Calculated properties

1. bare Co(0001), C atom (bonded to 2 H, N and C) of intact adsorbed BuNH2, coverage 1.19 per nm²: r2SCAN+rVV10 smallest bonded C–H distance 1.09 angstrom, length of the longest carbon–hydrogen bond 1.10 angstrom, d(C–N) 1.48 angstrom, d_C-C 1.51 angstrom, z − z(top heavy atom of the adsorbate-free surface) 3.2 angstrom
2. gaseous PtBrCl(CO)2: ωB97X-D3(BJ) dipole moment 5.43 D
3. clean TiN(100) surface, S atom (bonded to O) of intact adsorbed SOCl2, coverage 0.86 × 10¹⁴ cm⁻²: r2SCAN+rVV10 (remark: partly dissociated, with a bond stretched by over 18%; at best metastable, as a reacted form is lower) d(S–O) 1.55 angstrom, z − z(top heavy atom of the adsorbate-free surface) 2.8 angstrom
4. atomic F on the stepped Mo(321) surface, the most weakly bound atom of an adsorbed layer of 10.8 F atoms/nm² (6 per cell), with the others left on the surface, most stable site: rev-vdW-DF2 lowest of the three vibrational frequencies of F (host atoms fixed) 156 1/cm, F vib. freq. (fixed host, 2nd highest of 3 modes) 252 1/cm, largest of the three fluorine vibration frequencies in the rigid-lattice approximation 383 1/cm
5. Si0.5Ge0.5(100)-(2×1), with one H on each dimer atom, Ta atom (bonded to H and 5 Cl) of intact adsorbed TaCl5, coverage 0.82 per nm²: PBEsol ΔSCF on r2SCAN+rVV10 geometries (remark: not checked against measurements; one random arrangement of the alloy; less sure, as electrons probably drifted into a level that the hole pulls down; less sure for a transition metal in a compound) Ta 4f7/2 chemical shift referenced to the tantalum atom bonded to 5 Cl in the free TaCl5 molecule -2.41 eV
6. ZrB2 (P6/mmm), Be diffusion by exchange with a vacancy, occupying the Zr lattice site, associated with a missing Zr atom: PBEsol on r2SCAN geometries (remark: not checked against measurements; an upper bound; activation energies built on it missed their lab check) migration barrier within the (001) plane 4.47 eV, energy of the highest solute–vacancy exchange transition state above the lowest-energy solute–vacancy pair 0.44 eV
7. a single Ag adatom at a close-packed step of Ir(100): RPBE (remark: the same calculation in r2SCAN+rVV10 missed its lab check on metal adatoms) E_ads(step foot) relative to the gas-phase atom (negative = exothermic) -2.591 eV
8. reaction Rh(MeCp)(chd)* → Rh(MeCp)* + chd* on Rh(211) precovered with 11.2 H per nm², 1.78 nm² cell, chd: 1,3-cyclohexadiene: r2SCAN+rVV10//rev-vdW-DF2 (remark: the same calculation in rev-vdW-DF2 missed its lab check on clean surfaces' barriers; DFT didn't follow the whole path; an earlier saddle may be higher; the slab's lower magnetic state isn't used) TS energy vs. gas-phase reactant -2.16 eV
9. an O vacancy near the interface of amorphous SiO2 on amorphous InGaZnO4, 6.4 Å into the amorphous InGaZnO4 from interface 1: HISS (remark: one site in one model; one charge is only metastable; the defect moves or rebonds away from this site; a lower structure may be missing; the same calculation in HSE06 missed its lab check) trap energy ET − EV for the +2/+1 transition, with respect to the a-InGaZnO4 valence band 4.89 eV
10. diamond(111) surface with a full monolayer of H, one per top C atom, etch step (*C)3CH + H(g) → (*C)2CH2 + *C• (H• breaking the C-C back bond), 0.88 nm² slab model: transition-state theory on HSE06-D3(BJ)//r2SCAN+rVV10 with a ωB97M-V cluster correction (remark: r2SCAN+rVV10 missed its lab check on barriers; a lower path may exist; semilocal DFT tends to lower or remove radicals' barriers) common logarithm of the rate in s⁻¹ per empty site for crossing the barrier from the gas at 1 Torr and 25 °C -36.4, common logarithm of the rate in s⁻¹ per empty site for crossing the barrier from the gas at 1 Torr and 250 °C -18.7, common logarithm of the rate in s⁻¹ per empty site for crossing the barrier from the gas at 1 Torr and 600 °C -9.3
11. NbSi2 (P6_222), Sb diffusion by exchange with a vacancy, Si sublattice, paired with V_Si, rich limits at the elemental references or the onset of spontaneous vacancy formation, other compounds not considered: r2SCAN (remark: this method missed its lab check; diffusion in real samples may be far faster) activation energy for diffusion including vacancy formation in the niobium-rich limit 2.15 eV, activation energy for diffusion including vacancy formation in the silicon-rich limit 2.95 eV
12. amorphous InGaZnO4, O atom (bonded to 1 In, 1 Ga and 1 Zn; 2.72 Å from the defect) at an O vacancy holding one H (charge -1; as H on metal; the missing O was bonded to 2 In and 1 Zn; nearest metals In at 1.8 Å, In at 1.9 Å, Zn at 2.2 Å, Ga at 2.8 Å and Ga at 3.0 Å): r2SCAN (remark: such values missed their lab check; a learned potential made the glass; the structure isn't a minimum in HSE06; it may ionize in a larger cell; metals trap two of the electrons, and in HSE06 such forms are almost never as stable as charge +1) ¹⁷O quadrupole coupling constant (C_Q) 4.27 MHz, quadrupolar asymmetry 0.36
13. zircon-type ZrSiO4, O vacancy next to an interstitial H atom, charge 0, spin 1/2, about Cs symmetry, nucleus: Zr with 7 O at 2.14 to 2.29 Å, with the most spin: DD-PBE0 on HSE06 geometries (remark: hardly checked against measurements for such a metal; this charge is never the stable one; much of the isotropic part may be the PAW potential's error; the isotropic part is numerically unsure by about 3 MHz; the orbital term is left out, and may be large; the isotropic part lacks core polarization) isotropic component of the ⁹¹Zr hyperfine tensor 62.6 MHz
14. cubic Y2O3 (Ia-3), Ca on Y's site next to Si on Y's site, charge -1, spin 1/2, on the Y site with 6 O at a mean 2.28 Å and the Y site with 6 O at a mean 2.28 Å, about C1 symmetry, nucleus: Y with 6 O at 2.20 to 2.66 Å, with the most spin: DD-PBE0 on HSE06 geometries (remark: hardly checked against measurements for such a metal; this charge is never the stable one; the orbital term is left out, and may be large; the isotropic part lacks core polarization) ⁸⁹Y isotropic hyperfine coupling constant -77.8 MHz, ⁸⁹Y dipolar hyperfine coupling constant T (A∥ = A_iso + 2T) -4.25 MHz
15. amorphous phase of In-Ga-Zn-O with 10:1:1 cation stoichiometry, In atom (with a share of the trapped electrons; neighbours O at 2.08, 2.15, 2.16 and 2.20 Å; nearest metal In at 2.96 Å; 2.75 Å from the defect) at an O vacancy (charge 0; the missing O was bonded to 3 In; nearest metals In at 2.1 Å, In at 2.2 Å, In at 2.8 Å, In at 3.6 Å and In at 3.6 Å): r2SCAN (remark: a learned potential made the glass; it may ionize in a larger cell; includes a lasting rearrangement of the glass) change in s-orbital occupation in the atomic sphere relative to the same atom in the defect-free structure 0.07
16. DEZ/RuO2(110) (clean surface), 0.85 intact molecules per nm²: r2SCAN+rVV10 (remark: the slab's magnetism is unchecked; the slab's magnetism is probably much exaggerated; at best metastable, as a reacted form is lower in r2SCAN+rVV10) surface deformation energy 0.18 eV, energy cost of distorting the adsorbate from its free geometry to its adsorbed geometry 0.57 eV, interaction energy of the deformed adsorbate and surface -2.46 eV, adsorption energy contribution from nonlocal vdW correlation -0.65 eV